Computed values

gaseous Ni(CO)2(NMe3), name: dicarbonyl(trimethylamine)nickel
functional: r2SCAN-D4//ωB97X-D3(BJ)
remark: not checked against measurements; the double hybrid and the other functionals disagree; more diffuse functions might bind the anion more; the ion is at best metastable
vertical detachment energy (VDE) of the anion: 0.32 eV

rutile TiO2, (100) film at -1% biaxial strain, space group Pnnm, the ideal rutile cell's axes, single domain at 0 K and fixed strain
functional: PBEsol
remark: the same calculation in r2SCAN+rVV10 missed its lab check; its symmetry isn't settled; undoped rutile TiO2 comes out much too soft
large-signal out-of-plane permittivity over ±1 MV/cm: 246
induced OOP polarization at a bias field of 1 MV/cm: 21.68 μC cm⁻²
energy stored per unit volume at a through-thickness field of 1 MV/cm: 9.00 J/cm³

adsorbed CCHC on the silicon-terminated (210) surface of TiSi (indexed with b < c < a)
functional: rev-vdW-DF2
Bader charge on the adsorbate (net): -2.22 e
ΔΦ upon adsorption (1 adsorbate per 0.97 nm²): -0.04 eV
highest harmonic vibrational frequency of the adsorbate: 2996 cm-1

zircon (ZrSiO4), V(O), charge -1, spin 1/2, about Cs symmetry, nucleus: Zr with 7 O at 2.11 to 2.29 Å, 3.56 Å from the atom with the most spin
functional: PBEsol on HSE06 geometries
remark: hardly checked against measurements for such a metal; much of the isotropic part may be the PAW potential's error; the isotropic part is numerically unsure by about 3 MHz; the orbital term is left out, and may be large; the isotropic part lacks core polarization
⁹¹Zr Fermi contact term A_iso: 12.5 MHz

chlorinated monoclinic HfO2(-111) surface at a Cl coverage of 9.2 nm⁻², reaction HfH4* → Hf vacancy + HfH4(g) at a top Hf atom (originally bonded to 4 O and 3 Cl), 1.31 nm² surface cell
functional: ωB97M-V//r2SCAN+rVV10
remark: not checked against measurements; includes the strain of a crowded layer; may include a rearrangement of the surface
desorption energy (E_des) of the etch product: 6.04 eV

gaseous SnFBr, name: bromofluorotin
functional: ωB97X-D3(BJ)
ω_1 (harmonic, 3 modes in ascending order): 144 cm-1
ω_2 (harmonic, 3 modes in ascending order): 264 cm-1
ω_3 (harmonic, 3 modes in ascending order): 597 cm-1

CH2C(C)CHC adsorbate on Ru(0001)
functional: rev-vdW-DF2
Bader charge on the adsorbate (net): -1.06 e
ΔΦ upon adsorption (1 adsorbate per 1.02 nm²): -0.44 eV
highest harmonic vibrational frequency of the adsorbate: 3114 cm-1

originally bare (10-10) face of wurtzite-type ZnO after uptake of 4.5 HBr molecules per square nanometer, 1.34 nm² surface cell
functional: r2SCAN+rVV10
remark: from a provisional projection
mean ICOHP of the intact O–Zn back bonds before modification, for surface O bonded to 1 H of the added atoms: -2.56 eV
mean ICOHP of remaining oxygen–zinc back bonds after the modification at surface O attached to 1 added H: -1.66 eV

W-doped InGaZnO4 (R3m, 11.1% of Zn sites substituted, 1.4×10²¹ cm⁻³), host crystal with unmixed Ga and Zn layers at its undoped r2SCAN lattice constants, regularly spaced neutral dopants on sites with mirror symmetry only, without spin-orbit effects
functional: LAK on r2SCAN geometries
remark: not checked against measurements
mean energy of the minority-spin W d level in the conduction band (above the valence band edge): 5.18 eV
bottom of the minority-spin W d level in the conduction band (above the valence band edge): 4.89 eV
top of the minority-spin W d level in the conduction band (above the valence band edge): 5.53 eV
degree of filling of the minority-spin tungsten d impurity level lying in the conduction band: 0.0 %
share on W of the minority-spin W d level in the conduction band: 57 %

reaction Ru(CO)5(g) + 2 [Al(CH3)2Cl]2(g) → RuAl2(s) + 2 Al(CH3)Cl2(g) + 5 CO(g) + 6 CH3(g)
functional: r2SCAN+rVV10//rev-vdW-DF2
remark: this method missed its lab check, putting depositions too far uphill
reaction energy from total electronic energies: 14.31 eV
ΔG_rxn (200 °C, each gas at 1 bar): 6.57 eV
ΔG_rxn (300 °C, each gas at 1 bar): 5.15 eV
ΔG_rxn (400 °C, each gas at 1 bar): 3.75 eV

aqueous reaction H3PO4 + In(OH)2(NHIn(OH)2(H2O))(H2O) → P(O)(OH)2(OIn(OH)2(H2O)) + In(OH)2(NH2)(H2O), pure water as a continuum only, non-dissociated solutes at 1 mol/L
functional: ωB97M-V/C-PCM//B3LYP-D4
remark: checked against only a few measurements
reaction free energy at 25 °C: -37.2 kJ mol⁻¹

two-atom system of uncharged P and Ag in free space, pair energy minus the sum of the isolated-atom energies, lowest state found
functional: scalar-relativistic Hartree-Fock
remark: not checked against measurements
pair potential V(r) at r = 0.25 Å: 7628.6 eV
pair potential V(r) at r = 0.3 Å: 5064.0 eV
pair potential V(r) at r = 0.35 Å: 3525.8 eV
pair potential V(r) at r = 0.4 Å: 2473.4 eV
pair potential V(r) at r = 0.45 Å: 1771.5 eV
pair potential V(r) at r = 0.5 Å: 1302.8 eV